WCoSi [Pnma] by DFT (r2SCAN) → size of the spin moment per cobalt atom with spin-orbit interaction included 0.37 μB
KBa2NpS5 [Immm] by r2SCAN+rVV10 → size of the spin moment per neptunium atom with spin-orbit interaction included 2.11 μB